{"formula": "gaseous InO(OH)⁻", "case": "doublet, anion of: hydroxooxoindium", "xc": "ωB97X-D3(BJ)", "min. In-O distance (centre to ligand) [Å]": 1.966, "longest In–O distance from the central atom to a ligand [Å]": 2.103, "∠O–In–O [deg]": 114}
{"formula": "gaseous [In(OtBu)]2", "xc": "PBE0-D3(BJ)", "shortest In–O bond distance between the central atom and a ligand [Å]": 2.228, "longest indium-oxygen distance from centre to ligand [Å]": 2.248, "intrinsic atomic orbital partial charge on the central indium [e]": 0.43, "q_Bader(In), central atom [e]": 0.72, "central atom–central atom distance [Å]": 3.593}